{"compound": "Ru(0001) surface with a 1/4 ML p(2×2) oxygen adlayer in hcp hollow sites", "system": "surface Ru atom (bonded to H, O and 9 Ru; 1.1 Å below the adsorbate-free surface's top heavy atom; one of 2 alike) beside reacted B2H6 (split into B2H5 (on Ru) and H (on Ru)), surface concentration Γ = 0.99 nm⁻²", "method": "RPBE ΔSCF on r2SCAN+rVV10 geometries", "remark": "its lab check passed, but had no case like this; other products may be lower", "BE(Ru 3d5/2) relative to the Fermi edge with single-line experimental calibration [eV]": 280.07, "XPS chemical shift of Ru 3d5/2 from the substrate component [eV]": 0.07}
{"compound": "clean RuAl(110)", "system": "surface Ru atom (bonded to 6 Al and 4 Ru, and to Cl of the adsorbate; 0.1 Å above the adsorbate-free surface's top heavy atom; one of 4 alike) beside reacted Cl2 (split into 2 × Cl (on Al and Ru)), surface concentration Γ = 1.00 nm⁻²", "method": "RPBE ΔSCF on r2SCAN+rVV10 geometries", "remark": "its lab check passed, but had no case like this; its calibration, in a metal, may not carry over; other products may be lower", "BE(Ru 3d5/2) relative to the Fermi edge with single-line experimental calibration [eV]": 278.69}